[HISS] Hf2TiPt9 (space group P-3m1, no. 164): calculated Eg = 0.00 eV